When an O atom (in ClHOSb; bonded to H and Sb; accepting an H bond from O, donating an H bond to O) of the adsorbed product of the step O-SbCl2* + H2O → O-SbCl(OH)* + HCl (earlier: SbCl3 binds at O-H and loses Cl as HCl) on α-cristobalite SiO2(101) with 4.9 single silanols per nm² (coverage 0.61 per nm²) is calculated with PBEsol ΔSCF on r2SCAN+rVV10 geometries (remark: its lab check passed, but had no case like this; the product may have lower forms; less sure, as electrons probably drifted into a level that the hole pulls down), the BE(O 1s) relative to E_vac of the surface prior to adsorption (single-line experimental calibration) is 537.94 eV and the O 1s core-level shift with respect to the substrate line is 0.00 eV.
When a surface O atom (bonded to 2 Hf, and to Hf of the adsorbate; 2.0 Å below the adsorbate-free surface's top heavy atom) beside the adsorbed product of the step O-H* + O-HfCl3* → (O)2HfCl2* + HCl (earlier: HfCl4 binds at O-H and loses Cl as HCl) on amorphous HfO2 with 6.7 OH per nm² (coverage 0.84 per nm²) is calculated with HSE06 ΔSCF on r2SCAN+rVV10 geometries (remark: its lab check passed, but had no case like this; one small patch, and a learned potential made the glass; the product may have lower forms), the BE(O 1s) relative to E_vac of the surface prior to adsorption (single-line experimental calibration) is 534.49 eV and the O 1s core-level shift with respect to the substrate line is 0.14 eV.
We ran PBEsol ΔSCF on r2SCAN+rVV10 geometries on an O atom (bonded to Ru, and to Ti of the surface; one of 2 alike) of intact adsorbed RuO4 on chlorinated rutile TiO2(110), with 2.6 terminal Cl and 2.6 bridging Cl per nm² (coverage 0.87 per nm²) (remark: its lab check passed, but had no case like this; less sure, as electrons probably drifted into a level that the hole pulls down) and found that its BE(O 1s) relative to E_vac of the surface prior to adsorption (single-line experimental calibration) is 538.08 eV and its O 1s core-level shift with respect to the substrate line is 1.55 eV.
When an O atom (in C4H10AlO3; bonded to 2 O) of the adsorbed product of the step O-AlEt2* + O3 → O-AlEt(CH2CH2-OOOH)* (earlier: AlEt3 monomer binds at O-H and loses Et as C2H6) on hydroxylated α-Al2O3(0001), with 15.3 bridging OH per nm² (coverage 0.73 per nm²) is calculated with PBEsol ΔSCF on r2SCAN+rVV10 geometries (remark: its lab check passed, but had no case like this; the product may have lower forms; less sure, as electrons probably drifted into a level that the hole pulls down), the BE(O 1s) relative to E_vac of the surface prior to adsorption (single-line experimental calibration) is 539.03 eV and the O 1s core-level shift with respect to the substrate line is 4.69 eV.
We ran r2SCAN ΔSCF on r2SCAN+rVV10 geometries on a surface O atom (bonded to 2 Zr, and to C of the adsorbate; level with the adsorbate-free surface's top heavy atom) beside intact adsorbed CF3COOH on pristine monoclinic ZrO2(-111) (coverage 0.75 per nm²) (remark: its lab check passed, but had no case like this; at best metastable, as a reacted form is lower; a bond of the surface opens) and found that its BE(O 1s) relative to E_vac of the surface prior to adsorption (single-line experimental calibration) is 536.84 eV, its O 1s core-level shift with respect to the substrate line is 1.69 eV, its initial-state O 1s chemical shift referenced to the substrate signal is 0.87 eV and its final-state term of ΔE_B(O 1s) relative to the substrate peak is 0.82 eV.